Simulation summary

[r2SCAN] AlAu2EuSi (P4/nmm): resistivity–mean free path product along the worst axis = 18.8 ×10⁻¹⁶ Ω m²
[r2SCAN] CInZr3 (Cmcm): lightness (L*) = 74, CIE 1976 a* coordinate = 1, colour coordinate b* = 4, colour coordinate C* (CIELAB) = 4
[r²SCAN+rVV10] H12MoN4O4Pd (I41/amd): second-order elastic constant C11 = 63.7 GPa, second-order elastic constant C12 = 36.7 GPa, second-order elastic constant C13 = 14.9 GPa, second-order elastic constant C33 = 47.1 GPa, second-order elastic constant C44 = 1.6 GPa, second-order elastic constant C66 = 22.6 GPa
[r2SCAN] Ga3PtZr2 (Fmmm): resistivity–mean free path product along the worst axis = 33.6 ×10⁻¹⁶ Ω m², spin polarization P of the electric current = -3 %
[r2SCAN] Ag5Al3Mg2 (C2/m): absorptive part of the interband relative permittivity at 3 eV = 10, absorptive part of the interband relative permittivity at 5 eV = 2.6
[r2SCAN] HfKLiO3 (Cmcm): hole effective mass along the a axis = 2.6 mₑ, b-axis hole effective mass = 3.3 mₑ, effective hole mass along the crystallographic c axis = 14 mₑ
[r2SCAN] Ag2FeSc8 (C2/m): Sc 3d partial density of states at the Fermi level per eV per Sc atom = 0.41, Fe 3d partial density of states at the Fermi level per eV per Fe atom = 0.20, Ag 4d partial density of states at the Fermi level per eV per Ag atom = 0.030
[r2SCAN] Pd4Pt3Ga (C2/m): unscreened intraband plasma energy = 4.82 eV, lowest of the three principal unscreened plasma energies = 3.87 eV, energy of the lowest-lying plasmon = 23.40 eV, plasmonic figure of merit −ε′/ε″ at 633 nm = 0.63, solar-weighted absorptance of an optically thick sample = 29 %, fraction of daylight transmitted by a 10-nm-thick film = 22 %
[r2SCAN] Co3S2Sn2 (R-3m): lightness (L*) = 71, CIE 1976 a* coordinate = 1, colour coordinate b* = 0.00, colour coordinate C* (CIELAB) = 1
[r2SCAN] Mg4RhCu (I422): incompressibility = 68 GPa
[HSE06] Fe4MgO16P4 (P-1): largest sphere-integrated Fe moment magnitude = 3.91 μ_B, largest sphere-integrated O moment magnitude = 0.11 μ_B
[r²SCAN shifted to the HSE06 gap] CaGe2N4Yb (I-4): calculated absorption onset energy minus bandgap = 0.23 eV, lowest photon energy with direct absorption coefficient α_dir ≥ 10 μm⁻¹ = 3.19 eV, direct contribution to the absorption coefficient at 589 nm = 0.64 per μm, ideal solar cell efficiency for a 0.5 μm thick absorber with direct absorption only = 16.9 %
[r2SCAN] CCo2GdSi (Cmcm): per-atom electron population of the occupied Gd(5d) states = 2.3, per-atom electron population of the occupied Gd(4f) states = 7.1, barycentre of the filled part of the Gd 4f band referenced to the Fermi energy = -4.64 eV, per-atom electron population of the occupied Co(3d) states = 7.9, barycentre of the filled part of the Co 3d band referenced to the Fermi energy = -2.33 eV, per-atom electron population of the occupied Si(3p) states = 2.9
[r²SCAN+rVV10] BBr4K (Pmn21): Bader volume averaged over K sites = 22.6 Å3, Bader volume averaged over B sites = 4.4 Å3, Bader volume averaged over Br sites = 38.6 Å3
[r²SCAN+rVV10 shifted to the HSE06 gap] CsSm2Ag3Te5 (Cmcm) (remark: 4f levels left out): calculated absorption onset energy minus bandgap = 0.48 eV, lowest photon energy with direct absorption coefficient α_dir ≥ 10 μm⁻¹ = 2.45 eV, direct contribution to the absorption coefficient at 589 nm = 2.7 per μm, ideal solar cell efficiency for a 0.5 μm thick absorber with direct absorption only = 16.6 %
[r2SCAN] NNiSr2Zn (P4/mmm): total magnetic moment per atom = 0.00 μB per atom